{"compound": "BH3(ads) → BH2(ads) + H(ads) on Ru(0001) at a B precoverage of 23.6 nm⁻²", "system": "A = 1.02 nm²", "method": "r2SCAN+rVV10//rev-vdW-DF2", "remark": "the same calculation in rev-vdW-DF2 missed its lab check on clean surfaces' barriers; the layer has a lower arrangement that the search missed; the saddle has no imaginary mode on a rigid slab; counts from the reactant's rearranged layer; the top may be too high, as its layer is in a higher form than the reactant's; the search may have missed a lower arrangement of the layer", "apparent activation energy relative to the gas-phase reactant [eV]": -1.60, "transition-state energy relative to that on the clean surface, both referenced to the gas phase [eV]": 1.46}
{"compound": "the reaction MoOCl3* → MoCl3* + O* on Mo(110) precovered with 7.1 CH3 per nm²", "system": "1.12 nm² cell", "method": "r2SCAN+rVV10//rev-vdW-DF2", "remark": "the same calculation in rev-vdW-DF2 missed its lab check on clean surfaces' barriers; the saddle has no imaginary mode on a rigid slab; the layer rearranges into a higher form than its reference, and a lower one may exist; further bonds break past the saddle", "apparent activation energy relative to the gas-phase reactant [eV]": -2.62, "transition-state energy relative to that on the clean surface, both referenced to the gas phase [eV]": 2.57}
{"compound": "breakdown of RhCl(CO)2* into RhCl(CO)* and CO* on an Rh(211) surface carrying a preadsorbed Al layer of 5.6 atoms per nm²", "system": "A = 1.07 nm²", "method": "optB88-vdW//rev-vdW-DF2", "remark": "the same calculation in rev-vdW-DF2 missed its lab check on clean surfaces' barriers", "apparent activation energy relative to the gas-phase reactant [eV]": -4.18, "transition-state energy relative to that on the clean surface, both referenced to the gas phase [eV]": 0.09}
{"compound": "the reaction AlI3* → AlI2* + I* on Al/Sc-terminated Al3Sc(111) precovered with 16.4 Al per nm²", "system": "1.16 nm² cell", "method": "optB88-vdW//rev-vdW-DF2", "remark": "the same calculation in rev-vdW-DF2 missed its lab check on clean surfaces' barriers; the surface itself rearranges; counts from the reactant's rearranged layer; the top lies below the separated reactants or products", "apparent activation energy relative to the gas-phase reactant [eV]": -2.39, "transition-state energy relative to that on the clean surface, both referenced to the gas phase [eV]": -0.04}
{"compound": "step HCOOH* → HCOO* + H* on hfac-precovered Ir(211) (1.6 hfac/nm²)", "system": "1.82 nm² cell, hfac: hexafluoroacetylacetonate", "method": "rev-vdW-DF2", "remark": "this method missed its lab check on clean surfaces' barriers; any barrier to entering the layer is left out", "apparent activation energy relative to the gas-phase reactant [eV]": -1.06}
{"compound": "reaction Ni(tmeda)Cl2* → NiCl2* + tmeda* on Al/Ni-terminated NiAl(110) precovered with 5.5 C2H5 per nm²", "system": "1.64 nm² cell, tmeda: tetramethylethylenediamine", "method": "RPBE//rev-vdW-DF2", "remark": "the layer has a lower arrangement that the search missed; the search may have missed a lower arrangement of the layer; any barrier to entering the layer is left out; DFT didn't follow the whole path; may be bound too weakly, as this method favours another spin", "apparent activation energy relative to the gas-phase reactant [eV]": 2.02}
{"compound": "dissociation of Ru(CO)4* into Ru(CO)3* and CO* on the Al-terminated RuAl(100) slab precovered by CO at 7.4 per nm²", "system": "A = 1.07 nm²", "method": "rev-vdW-DF2", "remark": "this method missed its lab check on clean surfaces' barriers", "apparent activation energy relative to the gas-phase reactant [eV]": -2.29, "transition-state energy relative to that on the clean surface, both referenced to the gas phase [eV]": 0.76}
{"compound": "surface reaction SiH3N(CH3)2(a) → N(CH3)2(a) + SiH3(a) on Si-terminated CoSi2(111) with Co preadsorbed at 5.4 atoms nm⁻²", "system": "A = 1.12 nm²", "method": "RPBE//rev-vdW-DF2", "apparent activation energy relative to the gas-phase reactant [eV]": -0.42}
{"compound": "the reaction N2* → 2 N* on Si-terminated NbSi2(10-12) precovered with 5.9 N per nm²", "system": "1.53 nm² cell", "method": "optB88-vdW//rev-vdW-DF2", "remark": "the same calculation in rev-vdW-DF2 missed its lab check on clean surfaces' barriers; the surface itself rearranges; counts from the reactant's rearranged layer", "apparent activation energy relative to the gas-phase reactant [eV]": 0.53, "transition-state energy relative to that on the clean surface, both referenced to the gas phase [eV]": 0.41}
{"compound": "reaction Ti(N(CH3)2)2Cl2* → Ti(N(CH3)2)Cl2* + N(CH3)2* on Al-terminated γ-TiAl(110) precovered with 5.8 C2H5 per nm²", "system": "A = 1.37 nm²", "method": "RPBE//rev-vdW-DF2", "remark": "the surface itself rearranges; may include the slab's own magnetism; the layer rearranges into a higher form than its reference, and a lower one may exist; may include a further rebuilding of the surface; only an estimate, as no saddle converged", "apparent activation energy relative to the gas-phase reactant [eV]": 4.82}
{"compound": "TiF4* → TiF3* + F* on Si-terminated C54-TiSi2(111) with 17.6 H/nm² preadsorbed", "system": "A = 1.36 nm²", "method": "rev-vdW-DF2", "remark": "this method missed its lab check on clean surfaces' barriers; the layer has a lower arrangement that the search missed; the surface itself rearranges; the layer rearranges into a higher form than its reference, and a lower one may exist; the search may have missed a lower arrangement of the layer; may include a further rebuilding of the surface", "apparent activation energy relative to the gas-phase reactant [eV]": 0.67, "transition-state energy relative to that on the clean surface, both referenced to the gas phase [eV]": 0.72}
{"compound": "dissociation of adsorbed HF into adsorbed F and H on the Si-terminated (112) surface of tetragonal MoSi2 precovered with 16.9 F per nm²", "system": "A = 1.24 nm²", "method": "rev-vdW-DF2", "remark": "this method missed its lab check on clean surfaces' barriers; the layer has a lower arrangement that the search missed; the barrier may be too high, as the path starts above the reactants' lowest state; the surface itself rearranges; the layer rearranges into a higher form than its reference, and a lower one may exist; may include a further rebuilding of the surface", "apparent activation energy relative to the gas-phase reactant [eV]": 0.88, "transition-state energy relative to that on the clean surface, both referenced to the gas phase [eV]": 0.80}
{"compound": "the reaction I2* → 2 I* on Ni/Si-terminated NiSi(111) precovered with 13.0 O per nm²", "system": "1.16 nm² cell", "method": "optB88-vdW//rev-vdW-DF2", "remark": "the same calculation in rev-vdW-DF2 missed its lab check on clean surfaces' barriers; the layer has a lower arrangement that the search missed; the surface itself rearranges; counts from the reactant's rearranged layer; the top may be too high, as its layer is in a higher form than the reactant's; may include a further rebuilding of the surface; any barrier to entering the layer is left out; only an estimate, as no saddle converged", "apparent activation energy relative to the gas-phase reactant [eV]": -0.46}
{"compound": "reaction SiH3N(CH3)2* → SiH2N(CH3)2* + H* on Si-terminated PtSi(011) (axes b < a < c) precovered with 3.8 N(CH3)2 per nm²", "system": "A = 1.58 nm²", "method": "rev-vdW-DF2", "remark": "this method missed its lab check on clean surfaces' barriers; any barrier to entering the layer is left out", "apparent activation energy relative to the gas-phase reactant [eV]": -0.11}
{"compound": "decomposition of Si3H8* to SiH3SiH2SiH2* + H* over silicon-terminated TaSi2(10-12) with preadsorbed chlorine (9.2 atoms/nm²)", "system": "A = 1.53 nm²", "method": "RPBE//rev-vdW-DF2", "remark": "the layer has a lower arrangement that the search missed; the surface itself rearranges; the layer rearranges into a higher form than its reference, and a lower one may exist; may include a further rebuilding of the surface; the layer is metastable; getting through the layer probably has a higher barrier; the top lies below the separated reactants or products", "apparent activation energy relative to the gas-phase reactant [eV]": 2.21}
{"compound": "SiHCl3* → SiCl3* + H*, Co/Si-terminated CoSi(100), 2.6 acac nm⁻² precoverage", "system": "1.56 nm² cell, acac: acetylacetonate", "method": "RPBE//rev-vdW-DF2", "remark": "a lower path may have been missed; DFT didn't follow the whole path", "apparent activation energy relative to the gas-phase reactant [eV]": 1.60}